DFT results

At the rev-vdW-DF2 level, Mn2Ga2S5 (P-3m1) (spins ferromagnetic) shows an E_f of -0.7 eV per atom.
According to DFT (r2SCAN), CoAgInSb (P2/m) has an E_f of 0.2 eV per atom.